Calculations on LaAlZrO5 in C2 with DFT-r2SCAN yield a net spin moment of 0.00 μB/atom.

With r²SCAN+U, we obtain for triclinic TcMo3O12 in P1 a net spin moment of 0.00 μB/atom.

Calculations on monoclinic YLaTeO6 in P2/c with r²SCAN+rVV10 yield a net spin moment of 0.00 μB/atom.

Calculations on monoclinic VMnF5 in C2/c with r²SCAN+U yield a net spin moment of 0.00 μB/atom.

Calculations on orthorhombic AlAg5S4 in P212121 with r²SCAN+rVV10 yield a net spin moment of 0.00 μB/atom.

Calculations on trigonal TiSbTe4 in P3 with r²SCAN+rVV10 yield a net spin moment of 0.00 μB/atom.

With DFT-r2SCAN, we obtain for monoclinic Zn4BaO5 in P21 a net spin moment of 0.00 μB/atom.

Calculations on SrCoMoN3 in P21 with r²SCAN+rVV10 yield a net spin moment of 0.00 μB/atom.

Calculations on Zr3RuB4 in Pmmm with DFT-r2SCAN (remark: the magnetic order is undecided) yield a net spin moment of 0.01 μB/atom.

Calculations on trigonal Ru2Co4MnB5 in P-3m1 with DFT-r2SCAN yield a net spin moment of 0.00 μB/atom.

With r²SCAN+rVV10, we obtain for monoclinic In3As5F12 in Cc a net spin moment of 0.00 μB/atom.

Calculations on rhombohedral Mo3GaN5 in R-3m with DFT-r2SCAN (remark: the magnetic order is undecided) yield a net spin moment of 0.12 μB/atom.